crystal & space group & system & theory & remark & average outward breathing displacement of the defect's nearest neighbours [Å] & maximum change in position of a host atom [Å] \\
\hline
AlAg$_3$ & Pm$\bar{3}$m, no. 221 & neutral Al on the Ag site, cell size N$_{atoms}$ = 32 & DFT (PBE) & - & -0.023 & 0.058 \\
Ga$_2$AlSb$_3$ & I$\bar{4}$m2, no. 119 & neutral Al vacancy, (001)-oriented, in-plane biaxial strain of -1%, supercell size 30 atoms & DFT (PBEsol) & - & -0.375 & 0.386 \\
Ir$_2$PtNiSi$_4$ & Pm, no. 6 & neutral Ir on the Pt site, cell size N$_{atoms}$ = 32 & DFT (PBE) & - & -0.018 & 0.064 \\
Zn$_3$BN$_3$ & P4/mmm, no. 123 & neutral N vacancy (6-fold site), cell size N$_{atoms}$ = 28 & DFT (PBE) & - & -0.009 & 0.100 \\
La$_2$Sb & I4/mmm, no. 139 & neutral La vacancy (8-fold site), cell size N$_{atoms}$ = 30 & DFT (PBEsol) & - & -0.199 & 0.613 \\
hexagonal Ta5Si3 & P63/mcm & neutral Si vacancy, 32-atom cell & DFT (PBEsol) & - & -0.005 & 0.253 \\
inverse perovskite Sc$_3$AlN & - & neutral Al on the N site, cell size N$_{atoms}$ = 40 & DFT (PBEsol) & - & 0.177 & 0.177 \\
B20 NiSi & P213 & neutral Ni-on-Si antisite, 32-atom cell & DFT (PBE) & - & 0.150 & 0.195 \\
GaAlN2 & P3m1 & neutral N vacancy (site 6 of 6), 48-atom cell & DFT (PBEsol) & - & -0.068 & 0.083 \\
1T-platinum diselenide & - & neutral Pt vacancy, (0001)-oriented, in-plane biaxial strain of -1.5%, supercell size 27 atoms & PBE+D3(BJ) & - & -0.017 & 0.042 \\
Co3O4 & Fd-3m & neutral Co vacancy (4-fold site), 28-atom cell & DFT (PBEsol) & not the ground state & 0.075 & 0.076 \\
AgHF$_2$ (silver hydrogen fluoride) & R$\bar{3}$m, no. 166 & neutral Ag vacancy, cell size N$_{atoms}$ = 52 & DFT (PBE) & - & 0.366 & 0.384 \\